{"formula": "Zn2Sn2P3Sb", "sg": "C2", "xc": "HSE06", "E_form [eV atom⁻¹]": -0.19}
{"formula": "CsHgZn3As3", "sg": "Pmm2", "xc": "PET-OMAD-S (machine-learned potential)", "E_form [eV atom⁻¹]": -0.19}
{"formula": "Ti2AlC MAX phase", "sg": "P63/mmc", "xc": "rev-vdW-DF2", "E_form [eV atom⁻¹]": -0.78}
{"formula": "orthorhombic BaLi3", "sg": "Pmmm, No. 47", "xc": "PET-OMat-S (machine-learned potential)", "E_form [eV atom⁻¹]": 0.05}
{"formula": "hexagonal YHfPt4Zn2", "sg": "P-6m2, No. 187", "xc": "GGA-PBEsol", "E_form [eV atom⁻¹]": -0.90}
{"formula": "orthorhombic Sc3Zr", "sg": "Pmm2, No. 25", "xc": "GGA-PBEsol", "E_form [eV atom⁻¹]": 0.00}
{"formula": "cubic Ru4Hf3Si", "sg": "Im-3m, No. 229", "xc": "GGA-PBEsol", "E_form [eV atom⁻¹]": -0.77}
{"formula": "tetragonal ordered Ba0.75Ca0.25Te", "sg": "P4/mmm, No. 123", "xc": "PET-OMAD-S+D3(BJ) (machine-learned potential)", "E_form [eV atom⁻¹]": -1.69}
{"formula": "hexagonal Zn2C", "sg": "P63/mmc, No. 194", "xc": "LDA", "E_form [eV atom⁻¹]": 1.01}
{"formula": "tetragonal Ni2PtCo", "sg": "P4/mmm, No. 123", "xc": "optB88-vdW", "E_form [eV atom⁻¹]": -0.05}
{"formula": "trigonal TiNbNi2Zn2", "sg": "P-3m1, No. 164", "xc": "SevenNet-0 (machine-learned potential)", "E_form [eV atom⁻¹]": -0.25}
{"formula": "tetragonal Zr4CdGa", "sg": "I422, No. 97", "xc": "HSE06", "E_form [eV atom⁻¹]": -0.20}
{"formula": "Na5LiO6", "sg": "Cm", "xc": "GGA-PBEsol", "E_form [eV atom⁻¹]": -1.10}
{"formula": "rhombohedral CuTaO3", "sg": "R-3c, No. 167", "xc": "r2SCAN+rVV10", "remark": "doubtful: it includes the strain energy of another functional's geometry", "E_form [eV atom⁻¹]": -2.30}
{"formula": "orthorhombic Cs2CaTe2", "sg": "Ibam, No. 72", "xc": "r²SCAN", "E_form [eV atom⁻¹]": -1.50}
{"formula": "Ta2Mn3Be", "sg": "R-3m", "xc": "r²SCAN", "E_form [eV atom⁻¹]": -0.06}
{"formula": "monoclinic ordered Ga0.25In0.75As0.75Sb0.25", "sg": "Cm, No. 8", "xc": "PET-OMat-S (machine-learned potential)", "E_form [eV atom⁻¹]": -0.22}
{"formula": "monoclinic ordered Cu2Si0.5Ge0.5Te3", "sg": "Cm, No. 8", "xc": "LDA", "remark": "doubtful: it includes the strain energy of another functional's geometry", "E_form [eV atom⁻¹]": -0.04}
{"formula": "orthorhombic ordered Cd0.4Zn0.6S", "sg": "Imm2, No. 44", "xc": "r²SCAN", "E_form [eV atom⁻¹]": -0.92}
{"formula": "orthorhombic Ba2ZnO3", "sg": "Immm, No. 71", "xc": "LDA", "remark": "doubtful: it includes the strain energy of another functional's geometry", "E_form [eV atom⁻¹]": -2.25}
{"formula": "trigonal Al4NAs2P", "sg": "P3m1, No. 156", "xc": "GGA-PBEsol", "E_form [eV atom⁻¹]": -0.45}
{"formula": "rhombohedral TiTaC2", "sg": "R3m, No. 160", "xc": "LDA", "E_form [eV atom⁻¹]": -0.61}
{"formula": "cubic V3RuN", "sg": "Pm-3m, No. 221", "xc": "GGA-PBEsol", "E_form [eV atom⁻¹]": -0.64}
{"formula": "BaMgZrSe4", "sg": "P4/nbm", "xc": "GGA-PBEsol", "E_form [eV atom⁻¹]": -1.42}